Computed values

At the HSE06 on r²SCAN geometries level, Al-substituted SiGe (F-43m, 3.12% Al occupancy on the Ge site, 7.3×10²⁰ cm⁻³) (periodically doped ordered alloy, neutral impurities, r2SCAN cell parameters from before doping, excluding SOC) (remark: this method missed its lab check) shows a theoretical bandgap shift of the undoped host with the same number of holes and a uniform compensating background of -0.006 eV, a hole optical effective mass (undoped host, same hole concentration, jellium background) of 0.321 m_e and an unscreened intraband plasma energy ħω_p of the undoped host cell charged with an equal number of holes in jellium of 1.77 eV. According to HSE06 on r²SCAN geometries, InGaZnO4 (R3m) with Ge on 11.1% of the Ga sites (1.4×10²¹ cm⁻³) (crystal with Ga and Zn in separate layers, periodic array of neutral dopants, at the undoped r2SCAN lattice, no spin-orbit coupling) (remark: this method missed its lab check) has a theoretical band gap change of the undoped host at the same electron concentration in a jellium background of -0.130 eV, an increase in the absorption threshold energy on adding the same number of electrons to the undoped host in jellium of 1.257 eV, a m*e,opt of the undoped host at matched carrier density with jellium compensation of 0.443 m_e and an unscreened plasma energy ħω_p of the undoped host at the same electron density in jellium of 2.06 eV. According to TASK on r²SCAN geometries, SiGe (F-43m) with B on 3.12% of the Ge sites (7.3×10²⁰ cm⁻³) (ordered alloy, periodic array of neutral dopants, at the undoped r2SCAN lattice, no spin-orbit coupling) (remark: the same calculation in HSE06 missed its lab check) has a theoretical bandgap shift of the undoped host with the same number of holes and a uniform compensating background of 0.018 eV, a hole optical effective mass (undoped host, same hole concentration, jellium background) of 0.294 m_e and an unscreened intraband plasma energy ħω_p of the undoped host cell charged with an equal number of holes in jellium of 1.85 eV. According to HSE06 on r²SCAN geometries, In2O3 (Ia-3) with Zr on 3.12% of the In sites (9.5×10²⁰ cm⁻³) (periodic array of neutral dopants, site beside 6 O, at the undoped r2SCAN lattice, site symmetry 2, no spin-orbit coupling) (remark: this method missed its lab check; another form is close in energy, and other methods may prefer it) has a theoretical band gap change of the undoped host at the same electron concentration in a jellium background of -0.108 eV, an increase in the absorption threshold energy on adding the same number of electrons to the undoped host in jellium of 1.134 eV, a m*e,opt of the undoped host at matched carrier density with jellium compensation of 0.368 m_e and an unscreened plasma energy ħω_p of the undoped host at the same electron density in jellium of 1.89 eV. According to LAK on r²SCAN geometries, the 4H polytype of SiC (P6₃mc) in which phosphorus occupies 1.56% of the carbon sites (7.6×10²⁰ dopants per cm³) (dopants: neutral and periodic, site: hexagonal, neighbors: 4 Si, lattice: undoped r2SCAN, site symmetry: 3m, SOC: off) (remark: the same calculation in HSE06 missed its lab check; another form is close in energy, and other methods may prefer it) has a theoretical band gap change of the undoped host at the same electron concentration in a jellium background of -0.019 eV, a m*e,opt of the undoped host at matched carrier density with jellium compensation of 0.432 m_e and an unscreened plasma energy ħω_p of the undoped host at the same electron density in jellium of 1.55 eV. According to LAK on r²SCAN geometries, 1.85 at.% B-substituted Si (Fd-3m, impurity density 9.2×10²⁰ cm⁻³) (periodic dopants in the neutral charge state, lattice vectors of the r2SCAN-relaxed undoped host, spin-orbit effects omitted) (remark: the same calculation in HSE06 missed its lab check) has a theoretical bandgap shift of the undoped host with the same number of holes and a uniform compensating background of 0.019 eV, a hole optical effective mass (undoped host, same hole concentration, jellium background) of 0.389 m_e and an unscreened intraband plasma energy ħω_p of the undoped host cell charged with an equal number of holes in jellium of 1.80 eV. At the LAK on r²SCAN geometries level, 3C-SiC (F-43m) with Te on 3.7% of the Si sites (1.8×10²¹ cm⁻³) (periodic array of neutral dopants, at the undoped r2SCAN lattice, site symmetry -43m, no spin-orbit coupling) (remark: the same calculation in HSE06 missed its lab check; another form is close in energy, and other methods may prefer it) shows a theoretical band gap change of the undoped host at the same electron concentration in a jellium background of -0.122 eV, a m*e,opt of the undoped host at matched carrier density with jellium compensation of 0.424 m_e and an unscreened plasma energy ħω_p of the undoped host at the same electron density in jellium of 3.41 eV. At the HSE06 on r²SCAN geometries level, Tl-doped SiGe (F-43m, 6.25% of Ge sites substituted, 1.5×10²¹ cm⁻³) (ordered alloy phase, periodic dopants in the neutral charge state, undoped r2SCAN lattice vectors, spin-orbit effects omitted) (remark: this method missed its lab check) shows a theoretical bandgap shift of the undoped host with the same number of holes and a uniform compensating background of 0.002 eV, a hole optical effective mass (undoped host, same hole concentration, jellium background) of 0.348 m_e and an unscreened intraband plasma energy ħω_p of the undoped host cell charged with an equal number of holes in jellium of 2.41 eV.